Simulation summary

Compound; Symmetry; Theory; La 5d partial density of states at the Fermi level per eV per La atom; La 4f partial density of states at the Fermi level per eV per La atom; Ni 3d partial density of states at the Fermi level per eV per Ni atom; Cu 3d partial density of states at the Fermi level per eV per Cu atom; Sn 5s partial density of states at the Fermi level per eV per Sn atom; Sn 5p partial density of states at the Fermi level per eV per Sn atom
La2Ni3CuSn4; P-4m2; r²SCAN; 0.67; 0.091; 0.52; 0.10; 0.036; 0.34